Simulation summary

1. a-SiO$_2$ (4.1 OH/nm²), etch step (*O)3SiF + HBr(g) → (*O)2SiBrF + *OH (HBr breaking the Si-O back bond), at the Si atom initially bonded to one F (1.58 Å) and three O (1.60, 1.61, 1.63 Å), 1.63 Å bond cleaved, 1.45 nm² surface cell: transition-state theory on HSE06-D3(BJ)//r2SCAN+rVV10 with a CCSD(T) cluster correction (remark: r2SCAN+rVV10 missed its lab check on barriers; one patch of a glass that a learned potential made; one site of one small amorphous model; the reference surface relaxed to a lower form; the surface is metastable, as it has a lower form) log10 of the rate of crossing the barrier in s⁻¹ (from the gas at 1 Torr, per free site, 25 °C) -19.3, log10 of the rate of crossing the barrier in s⁻¹ (from the gas at 1 Torr, per free site, 250 °C) -10.0, log10 of the rate of crossing the barrier in s⁻¹ (from the gas at 1 Torr, per free site, 600 °C) -4.9, log10 of the rate constant of crossing the barrier in s⁻¹ (from the adsorbed state, 25 °C) -14.7, log10 of the rate constant of crossing the barrier in s⁻¹ (from the adsorbed state, 250 °C) -3.4, log10 of the rate constant of crossing the barrier in s⁻¹ (from the adsorbed state, 600 °C) 2.5